When the reaction AlH(CH3)2* → AlH(CH3)* + CH3* on Al-terminated θ-CuAl2(001) precovered with 1.1 iPr-amd per nm² (1.83 nm² cell, iPr-amd: N,N'-diisopropylacetamidinate) is calculated with harmonic transition-state theory on rev-vdW-DF2 (remark: this method missed its lab check on clean surfaces' barriers), the log10 k_fwd (s⁻¹) at 200 °C is 9.2, the log10 k_fwd (s⁻¹) at 300 °C is 9.5, the log10 k_fwd (s⁻¹) at 400 °C is 9.7, the log10 of the backward rate constant in site⁻¹ s⁻¹ at 300 °C and unit coverages is 8.4 and the log10 of the reactive sticking probability at 300 °C, assuming no blocking by the layer is 0.0.
When the reaction SiH3N(CH3)2* → SiH2N(CH3)2* + H* on Si-terminated tetragonal MoSi2(112) precovered with 4.0 N(CH3)2 per nm² (1.24 nm² cell) is calculated with harmonic transition-state theory on optB88-vdW//rev-vdW-DF2 (remark: the same calculation in rev-vdW-DF2 missed its lab check on clean surfaces' barriers; the surface itself rearranges; may be too fast, as any rise to the separated fragments isn't counted), the log10 k_fwd (s⁻¹) at 200 °C is -2.5, the log10 k_fwd (s⁻¹) at 300 °C is -0.1, the log10 k_fwd (s⁻¹) at 400 °C is 1.5 and the log10 of the reactive sticking probability at 300 °C, assuming no blocking by the layer is -12.2.
We ran harmonic transition-state theory on optB88-vdW//rev-vdW-DF2 on the surface reaction CH3CH2I_ads → CH2CH2I_ads + H_ads on Rh(111) with 9.9 × 10¹⁴ cm⁻² of preadsorbed F (supercell area of 1.01 nm²) (remark: the same calculation in rev-vdW-DF2 missed its lab check on clean surfaces' barriers; the barrier may be too high, as the path starts above the reactants' lowest state) and found that its log10 k_fwd (s⁻¹) at 200 °C is 2.0, its log10 k_fwd (s⁻¹) at 300 °C is 3.6, its log10 k_fwd (s⁻¹) at 400 °C is 4.9 and its log10 of the backward rate constant in site⁻¹ s⁻¹ at 300 °C and unit coverages is 9.0.
We ran harmonic transition-state theory on r2SCAN+rVV10//rev-vdW-DF2 on the elementary step HI_ad → H_ad + I_ad on the Ru(0001) surface in the presence of 2.9 coadsorbed PF3 per nm² (supercell area of 1.02 nm²) (remark: the same calculation in rev-vdW-DF2 missed its lab check on clean surfaces' barriers; the saddle is mainly another motion than the bond's breaking) and found that its log10 k_fwd (s⁻¹) at 200 °C is 12.6, its log10 k_fwd (s⁻¹) at 300 °C is 12.7, its log10 k_fwd (s⁻¹) at 400 °C is 12.7 and its log10 of the backward rate constant in site⁻¹ s⁻¹ at 300 °C and unit coverages is -6.8.
We ran harmonic transition-state theory on rev-vdW-DF2 on the reaction Ru(Cp)* → Ru* + (Cp)* on Al/Ru-terminated RuAl(110) (remark: this method missed its lab check on barriers; a much lower path may exist; DFT didn't follow the whole path) and found that its log10 k_fwd (s⁻¹) at 200 °C is -2.9, its log10 k_fwd (s⁻¹) at 300 °C is -0.3, its log10 k_fwd (s⁻¹) at 400 °C is 1.6 and its log10 of the backward rate constant in site⁻¹ s⁻¹ at 300 °C and unit coverages is 7.7.
We ran harmonic transition-state theory on RPBE//rev-vdW-DF2 on the reaction Co(Me-amd)2* → Co(Me-amd)* + Me-amd* on Si-terminated CoSi2(111) precovered with 5.4 CH3 per nm² (1.49 nm² cell, Me-amd: N,N'-dimethylacetamidinate) (remark: the surface itself rearranges; an adsorbed state may be short-lived; the barrier may be far too high, as the path may not begin at the reactant's lowest pose; the barrier may be far too high, as the top wasn't joined to the reactant; no saddle, as the path falls straight to the products; may be too fast, as any rise to the separated fragments isn't counted; the reactant is unbound in this method, so this means little) and found that its log10 k_fwd (s⁻¹) at 200 °C is 11.8, its log10 k_fwd (s⁻¹) at 300 °C is 12.0 and its log10 k_fwd (s⁻¹) at 400 °C is 12.2.
When the reaction CC(O)CCHO* → CC(O)CCO* + H* on Ir(100) is calculated with harmonic transition-state theory on r2SCAN+rVV10//rev-vdW-DF2 (remark: the same calculation in rev-vdW-DF2 missed its lab check on barriers), the log10 k_fwd (s⁻¹) at 200 °C is 2.8, the log10 k_fwd (s⁻¹) at 300 °C is 4.7, the log10 k_fwd (s⁻¹) at 400 °C is 6.0 and the log10 of the backward rate constant in site⁻¹ s⁻¹ at 300 °C and unit coverages is 4.3.
We ran harmonic transition-state theory on r2SCAN+rVV10//rev-vdW-DF2 on the reaction SiH3Cl* → SiH3* + Cl* on Si-terminated C54-TiSi2(111) precovered with 10.3 CH3 per nm² (1.36 nm² cell) (remark: the same calculation in rev-vdW-DF2 missed its lab check on clean surfaces' barriers; the surface itself rearranges; the layer rearranges into a lower form than its reference; the layer has a lower arrangement that the search missed; counts from the reactant's rearranged layer; the top may be too high, as its layer is in a higher form than the reactant's; may include a further rebuilding of the surface; the barrier may be too low, as DFT didn't follow the whole path) and found that its log10 k_fwd (s⁻¹) at 200 °C is -15.2, its log10 k_fwd (s⁻¹) at 300 °C is -10.8 and its log10 k_fwd (s⁻¹) at 400 °C is -7.7.